r²SCAN+U, by a search for non-collinear orders predicts that rhombohedral Fe3MoO6 (R3) has a net magnetic moment (non-collinear calculation) of 2.00 μB per formula unit.
DFT-r2SCAN gives orthorhombic GeRu2O6 (Pbcn) a volume per atom of 10.0 Å3/atom.